Calculated properties

a Sn2Ni3Sb2(110) slab (C2/m, #12) (11.3 Å thick layer) was studied in vdW-DF-cx (remark: doubtful: it includes the strain energy of another functional's geometry), where its surface energy equals 1.17 J m-2.

Within PBEsol+D3(BJ), the (010) surface of GeSi3O8 (Cmmm) (9.1 Å film) is found to have a surface energy of 1.90 J m-2.